First-principles data

mBEEF predicts that a neutral In vacancy in In2GaP2As (space group P-3m1) (24-atom cell) has a DOS within ~0.4 eV of EF of 0.431 states/eV per atom.

SOGGA predicts that a neutral P-site vacancy (site 3 of 7) in In3GaAl3P7 (space group Cm, no. 8) (42-atom cell) (remark: doubtful: the moment doesn't fit the electron count, so bands are partly filled on this k-mesh) has a total spin magnetic moment of the cell of 0.875 Bohr magnetons and a max. atomic spin moment ms of 0.051 Bohr magnetons.

SevenNet-0 (machine-learned potential) gives the (0 0 1) Ta5W6Mo surface (space group Immm, no. 71) (20.3 Å film) a surface energy of 3.15 J/m^2.

DFT (PBEsol) gives a Co atom occupying a Ni lattice site (site 2 of 3) in Ti4RuNi3 (space group P4/mmm, no. 123) (1 in 12) a DOS within ~0.4 eV of EF of 1.179 states/eV per atom, a spin polarisation near the Fermi level of 0.49 %, a total spin magnetic moment of the cell of 0.461 Bohr magnetons and a max. atomic spin moment ms of 0.396 Bohr magnetons.

TASK predicts that a nanosheet of CuAlTe2 (space group Pm, no. 6) (1 layer) has an E_vac − E_CBM of 2.39 eV.

r²SCAN+SOC predicts that the (3 1 1) L12 Pt3Ag surface (space group Pm-3m, no. 221) (7.1 Å film) (remark: doubtful) has a DOS within ~0.2 eV of EF of 1.085 states/eV per atom.

hybrid DFT (HSE06) predicts that the (0 1 0) Ca5MgS6 surface (space group C2/m, no. 12) (17.7 Å film) has a calculated direct gap Eg,dir of 3.359 eV.

OFR2 predicts that a (110) film of TiTaMn (about 11 Å thick) has a DOS within ~0.2 eV of EF of 0.804 states/eV per atom.